Computed values

We ran r²SCAN+rVV10 on fluorinated bixbyite In2O3 (111) surface, 3.4 bridging fluorine atoms per nm², after replacing 1.7 O per nm² by 2 F each (in-plane supercell area: 1.78 nm2) and found that its mean Bader charge (added F bonded to 2 In) is -0.77 e and its mean F-In bond length (added F bonded to 2 In) is 2.207 Å.

When aminated m-HfO2(001) (initially 3.8 μ-NH2 nm⁻² and 3.8 μ-OH nm⁻²) at an adsorbed HF coverage of 3.8 nm⁻² (in-plane supercell area: 1.05 nm2) is calculated with r²SCAN+rVV10 (remark: a rebuilt layer, which a real surface needn't reach; the starting surface has a lower form), the mean Bader charge (added H bonded to 1 N) is 0.42 e and the mean H-N bond length (added H bonded to 1 N) is 1.018 Å.

We ran r²SCAN+rVV10 on HCl adsorbed on clean Si(100)-p(2×2) with tilted dimers, 3.4 molecules nm⁻² (in-plane supercell area: 1.18 nm2) and found that its mean Bader charge (added H bonded to 1 Si) is -0.65 e and its mean H-Si bond length (added H bonded to 1 Si) is 1.489 Å.